Computed values

With LDA, we obtain for Ta2WAl9 [Fmmm] (remark: doubtful: it includes the strain energy of another functional's geometry) an enthalpy of formation of -0.25 eV atom⁻¹.
Calculations on Sr2AuO2I [R-3m] with GGA-PBEsol yield an enthalpy of formation of -1.97 eV atom⁻¹.
With HSE, we obtain for Cs2PbClI5 [I4mm] an enthalpy of formation of -1.07 eV atom⁻¹.
Calculations on ordered LaAl0.5Ga0.5O3 [R-3] with r²SCAN yield an enthalpy of formation of -3.29 eV atom⁻¹.
Calculations on AlTe [R-3m] (started as R-3m) with RPA@r2SCAN yield an enthalpy of formation of -0.56 eV atom⁻¹.
Calculations on ordered Cd0.25Hg0.75HBr [P1] with WC (remark: doubtful: it includes the strain energy of another functional's geometry) yield an enthalpy of formation of -0.36 eV atom⁻¹.
Calculations on In4AlSb4As [Imm2] with r²SCAN yield an enthalpy of formation of -0.27 eV atom⁻¹.
With r²SCAN, we obtain for IrRh2Te3S6 [C2/m] an enthalpy of formation of -0.34 eV atom⁻¹.
Calculations on ScTi2Zn6 [P6/mmm] with r²SCAN yield an enthalpy of formation of -0.27 eV atom⁻¹.
Calculations on Sc3CoAl3Sn2 [P-62m] with GGA-PBEsol yield an enthalpy of formation of -0.62 eV atom⁻¹.
Calculations on Na2HgTe2 [P21/m] with HSE yield an enthalpy of formation of -0.54 eV atom⁻¹.
Calculations on Zn6S2Te3Se [P1] with optB86b-vdW (remark: doubtful: it includes the strain energy of another functional's geometry) yield an enthalpy of formation of -0.59 eV atom⁻¹.
With PET-MAD-S 1.6 (machine-learned potential), we obtain for Ra3Sr2CaSe3Te3 [Cm] an enthalpy of formation of -2.08 eV atom⁻¹.
With MACE-MPA-0 (machine-learned potential), we obtain for ordered K0.5Li0.5AlSi [P4mm] an enthalpy of formation of -0.07 eV atom⁻¹.
Calculations on Sr2AuO2F [R-3m] with GGA-PBEsol yield an enthalpy of formation of -2.38 eV atom⁻¹.
Calculations on In3TiAl2Sb6 [Pmm2] with LDA (remark: doubtful: it includes the strain energy of another functional's geometry) yield an enthalpy of formation of -0.05 eV atom⁻¹.
Calculations on CdZn5S3Te3 [P3m1] with r²SCAN yield an enthalpy of formation of -0.65 eV atom⁻¹.
Calculations on Mg3Zr2TiPd6 [Immm] with HSE yield an enthalpy of formation of -0.77 eV atom⁻¹.
Calculations on VCoSi [F-43m] with GGA-PBEsol yield an enthalpy of formation of -0.61 eV atom⁻¹.
Calculations on AuAlS2 [I-42d] with WC yield an enthalpy of formation of -0.62 eV atom⁻¹.
Calculations on SrHfNb2O8 [P-3m1] with r²SCAN yield an enthalpy of formation of -3.15 eV atom⁻¹.
Calculations on GaAl2BP4 [Amm2] with LDA yield an enthalpy of formation of -0.36 eV atom⁻¹.
With optB88-vdW, we obtain for CaNb2Ir2 [I4/mmm] an enthalpy of formation of -0.53 eV atom⁻¹.
With GGA-PBEsol, we obtain for CaGe2O5 [P-1] an enthalpy of formation of -2.17 eV atom⁻¹.
Calculations on Rb2ZnO2 [I4/mmm] with HSE yield an enthalpy of formation of -1.26 eV atom⁻¹.
With r²SCAN, we obtain for Ba4MgS5 [R-3m] an enthalpy of formation of -2.20 eV atom⁻¹.
With LDA, we obtain for Mo2N (dimolybdenum nitride) [Pmmn] an enthalpy of formation of -0.60 eV atom⁻¹. In experiments on Mo2N (phase not stated), the formation enthalpy is -19.5 kcal/mol (298.15 K, combustion calorimetry).
With LDA, we obtain for CaAl2Si2O8 [P-3] an enthalpy of formation of -3.36 eV atom⁻¹. In the lab, CaAl2Si2O8 (P-1) shows a formation enthalpy of -4227.9 kJ/mol, or -3.3707 eV/atom (298 K).
With LDA, we obtain for PdTeO4 [C2/c] (remark: doubtful: it includes the strain energy of another functional's geometry) an enthalpy of formation of -0.79 eV atom⁻¹.
Calculations on AgZnGaSe3 [Cm] with r²SCAN yield an enthalpy of formation of -0.62 eV atom⁻¹.
With r²SCAN, we obtain for ordered W0.5Mo0.5Ru2Ir [Amm2] an enthalpy of formation of -0.24 eV atom⁻¹.
Calculations on GePb10C [P3m1] with r²SCAN yield an enthalpy of formation of 0.52 eV atom⁻¹.